{"formula": "cubic ZnCo2Pa", "sg": "Fm-3m, no. 225", "xc": "DFT (r2SCAN)", "net magnetic moment μ [μB per atom]": 0.31}
{"formula": "hexagonal NiMnAs", "sg": "P-62m, no. 189", "xc": "DFT (r2SCAN)", "net magnetic moment μ [μB per atom]": 0.00}
{"formula": "monoclinic Ir2SnTeS2", "sg": "P21, no. 4", "xc": "r2SCAN+rVV10", "net magnetic moment μ [μB per atom]": 0.00}
{"formula": "NiBi3", "sg": "Pnma", "xc": "revTPSS", "net magnetic moment μ [μB per atom]": 0.00}
{"formula": "monoclinic Ga3Pr5", "sg": "Cm, no. 8", "xc": "DFT (r2SCAN)", "remark": "4f moments left out", "net magnetic moment μ [μB per atom]": 0.03}
{"formula": "hexagonal GaNi3Te2", "sg": "P63/mmc, no. 194", "xc": "DFT (r2SCAN)", "net magnetic moment μ [μB per atom]": 0.00}
{"formula": "tetragonal MgPbAg2Se4", "sg": "I-4, no. 82", "xc": "HSEsol", "net magnetic moment μ [μB per atom]": 0.00}
{"formula": "orthorhombic TlCO3", "sg": "Cmcm, no. 63", "xc": "DFT (r2SCAN)", "net magnetic moment μ [μB per atom]": 0.00}
{"formula": "trigonal WTl2O6", "sg": "P321, no. 150", "xc": "DFT (r2SCAN)", "net magnetic moment μ [μB per atom]": 0.00}
{"formula": "orthorhombic W8AlY7O32", "sg": "Fmmm, no. 69", "xc": "r2SCAN+U", "remark": "the magnetic order is undecided", "net magnetic moment μ [μB per atom]": 0.08}
{"formula": "tetragonal Zn2Cd5Hg2Te3Se6", "sg": "I-4m2, no. 119", "xc": "r2SCAN+rVV10", "net magnetic moment μ [μB per atom]": 0.00}
{"formula": "SrLa7Cr4Ru4O24", "sg": "P1", "xc": "DFT (r2SCAN)", "remark": "the magnetic order is undecided", "net magnetic moment μ [μB per atom]": 0.12}
{"formula": "cubic SnCa3S4", "sg": "Pm-3m, no. 221", "xc": "DFT (r2SCAN)", "net magnetic moment μ [μB per atom]": 0.00}
{"formula": "rhombohedral MnPbO3", "sg": "R-3, no. 148", "xc": "DFT (r2SCAN)", "net magnetic moment μ [μB per atom]": 0.00}
{"formula": "tetragonal MnSi", "sg": "P4/mmm, no. 123", "expt.": "MnSi (phase not stated): saturation moment per atom = 0.2 μB (helimagnet, moments aligned by field)", "xc": "DFT (r2SCAN)", "net magnetic moment μ [μB per atom]": 0.00}
{"formula": "orthorhombic GaGd3O6", "sg": "Cmc21, no. 36", "xc": "DFT (r2SCAN)", "remark": "the magnetic order is undecided", "net magnetic moment μ [μB per atom]": 0.00}